rhombohedral Zn₂GeO₄ [R-3, No. 148], uniaxial [0001] strain of -2% by DFT (r2SCAN) => strain energy 2.836 meV/atom, σ (uniaxial, tension positive) -3.404 GPa